Calculated properties

compound & system & method & remark & result \\
\hline
a-SiO$_2$ with 4.1 F atoms/nm² & etch step (*O)SiF3 + HF(g) + HF(g) → *OH + HF(g) + SiF4(g) (HF breaking the last Si-O back bond, with a second HF as the proton's relay; once the site has reacted with 1 HF), at the Si atom initially coordinated to three F at 1.56, 1.57 and 1.57 Å and one O at 1.61 Å, breaking the 1.61 Å bond, 1.45 nm² supercell & HSE06-D3(BJ)//r2SCAN+rVV10 & one edge is a state of the slab's back; one patch of a glass that a learned potential made; one site of one small amorphous model; the surface is metastable, as it has a lower form & E$_{LUMO}$ − E$_{vac}$ of the slab (after the step, any gaseous product desorbed) -1.77 eV \\
Si0.5Ge0.5(100)-(2×1), with one H on each dimer atom & etch step (*Ge)(*GeH)(*Si)Si(OH) + H2O(g) + H2O(g) → (*Ge)(*GeH)Si(OH)2 + *SiH + H2O(g) (H2O breaking the Si-Si back bond, with a second H2O as the proton's relay), at the Si that starts bonded to O at 1.66, Si at 2.36, Ge at 2.41 and Ge at 2.47 Å, whose 2.36 Å bond breaks, 1.22 nm² cell & r2SCAN+rVV10 & its k-points omit Γ, so the gap may be too wide; one random arrangement of the alloy & E$_{LUMO}$ − E$_{vac}$ of the slab (after the step, any gaseous product desorbed) -3.19 eV \\
NH$_2$- and H-passivated Si(100)-2×1 with one of each per dimer, lined up on opposite sides of the dimer row & reaction N-H* + AlMe2(OiPr) → N-AlMe(OiPr)* + CH4 (first ligand exchange), A$_{cell}$ = 1.18 nm² & r2SCAN+rVV10 & its k-points omit Γ, so the gap may be too wide & E$_{LUMO}$ of the reacted slab vs. vacuum (any gas-phase product removed) -2.59 eV \\
Ge(110), with one H on each top Ge atom & etch step (*Ge)(*GeH)2GeH + H2O(g) + H2O(g) → (*Ge)(*GeH)2Ge(OH) + H2(g) + H2O(g) (H2O replacing H, with a second H2O as the proton's relay), 1.36 nm² cell & r2SCAN+rVV10 & its k-points omit Γ, so the gap may be too wide & E$_{LUMO}$ − E$_{vac}$ of the slab (after the step, any gaseous product desorbed) -3.00 eV \\
otherwise H-covered 4H-SiC(000-1) & reaction H(g) + SiH2Cl* → SiH2* + HCl(g) (abstraction by a radical) at a surface C atom, a neighbouring C bears H, 0.98 nm² cell & r2SCAN+rVV10 & its k-points omit Γ, so the gap may be too wide & E$_{LUMO}$ of the reacted slab vs. vacuum (any gas-phase product removed) -2.54 eV \\